amorphous phase of In-Ga-Zn-O with 2:1:1 cation stoichiometry, O atom (bonded to 1 In, 1 Ga and 2 Zn; 2.62 Å from the defect) at an O vacancy (charge +2; the missing O was bonded to 2 In and 2 Ga; nearest metals In at 2.2 Å, In at 2.5 Å, Ga at 2.5 Å, Ga at 2.6 Å and In at 3.0 Å) / DFT-r2SCAN (remark: such values missed their lab check; a learned potential made the glass; includes a lasting rearrangement of the glass) / ¹⁷O quadrupole coupling constant (C_Q): -3.13 MHz / EFG asymmetry parameter η: 0.38
amorphous ternary oxide containing indium and zinc in a mole ratio of 1 to 3, Zn atom (bonded to 4 O at 1.95 to 2.02 Å), defect-free, melt-quenched sample 3 / HSE06 on r2SCAN geometries (remark: such values missed their lab check; a learned potential made the glass) / ⁶⁷Zn quadrupole coupling C_Q (eQV_zz/h): -13.7 MHz